Computed values

At the DFT (r2SCAN) level, CrPdPt6 in P4/mmm (remark: metallic, and in good metals electrons carry most of the heat) shows a K/μ of 3.11, a longitudinal elastic wave velocity (vl) of 4.34 km s⁻¹, a transverse acoustic velocity of 2.06 km s⁻¹, an average sound speed v_avg of 2.32 km s⁻¹, a ΘD of 280 K and a minimum lattice contribution to the thermal conductivity of 0.77 W/m-K.

At the r2SCAN+rVV10 level, Br6Na2Zr in P-31m shows an avg. Bader charge (Na) of 0.87 e, an avg. Bader charge (Zr) of 2.29 e and an avg. Bader charge (Br) of -0.67 e.

At the DFT (r2SCAN) level, CdCs2F6Sn in P4/mmm shows a volume per atom of 19.6 Å³ per atom.

At the r2SCAN+U+rVV10 level, Cl6RbSnV in P312 shows a modulus of the chlorine nuclear quadrupole coupling e²Qq/h of 15.8 MHz and a highest zero-field quadrupole resonance frequency of the Cl nuclei of 8.60 MHz.